Compound; Symmetry; Case; Method; Remark; Surface energy γ [J m-2]
Cu5LiAs2S8(320) slab; Pm; -; r²SCAN; may be polar; 0.3
gold vanadium telluride (Au3VTe4); P-43m; (111) facet; r2SCAN+rVV10; may be polar; 0.5
Ta-Ru-Rh-Pt compound Ta4Ru2Rh7Pt7; P4/mmm; (001) facet; r²SCAN; -; 2.0
Zn16S15; I-43m; (211) surface; r²SCAN; perhaps lowered by a distortion; 0.6
cadmium zinc telluride (Cd2ZnTe3); Cc; (010) facet; r2SCAN+rVV10; -; 0.4
barium titanium oxide (BaTi3O7); P21/m; (011) facet; r²SCAN; -; 0.8
thallium actinium tungsten oxide (TlAcW2O8); I-4; (112) facet; r²SCAN; -; 0.4
tantalum nickel telluride (TaNi5Te2); I4/mmm; (001) facet, NSP calculation; r²SCAN; -; 0.1
Ir-Fe-Ga compound Ir2FeGa; Fm-3m; (110) facet; r²SCAN; -; 1.9
CsRh6Al4Te2; P4/mmm; (001) surface; r²SCAN; -; 0.2
ordered In1.5Ga0.5O3(21-31) slab; R-3; -; r²SCAN; -; 1.3
vanadium tungsten germanide (VW4Ge3); I4/mcm; (101) facet; r²SCAN; -; 1.8
lutetium tantalum carbide (LuTa2C3); C2/m; (131) facet; r²SCAN; -; 1.5
AcSBr(100) slab; Pnma; -; r2SCAN+rVV10; -; 0.6
Li2NbO3; Immm; (001) surface; r2SCAN+rVV10; -; 1.2
Fe-Al compound Fe5Al6; Immm; (114) facet; r²SCAN; -; 1.9
strontium rhodium hydride (Sr2RhH6); Fm-3m; (111) facet; r²SCAN; -; 0.5
Li4CaO; P4/nmm; (111) surface; r²SCAN; -; 0.5
Nb3Al2C; P4132; (110) surface; r²SCAN; -; 2.4
Cr4GaSc3Co4O16(110) slab; P2; -; r²SCAN; may be polar; 1.5
BeGaAsTe; R3m; (11-20) surface; r2SCAN+rVV10; -; 0.8
η2-AlCu(40-1) slab; -; -; r²SCAN; -; 1.5
magnesium nickel oxide (Mg8Ni5O16); Pmmm; (110) facet; r²SCAN; -; 1.1
Nd5NSe4(211) slab; P21/m; -; r²SCAN; -; 0.6